DFT results

Formula  Space group  Functional  Net magnetic moment [μB/atom]
Pb2CdPuO6  C2/m, #12  r2SCAN+U  0.00